Calculated properties

HISS predicts that Al_In near the a-Al₂O₃/a-In₃GaZn₂O₈ interface (2.3 Å into the a-In₃GaZn₂O₈ from interface 1) (remark: one site in one model; a metastable level in HSE06; involves a charge at which the stack's own anions bond to each other; the same calculation in HSE06 missed its lab check) has an ε(+2/+1) − E_VBM, a-In₃GaZn₂O₈ of 1.73 eV.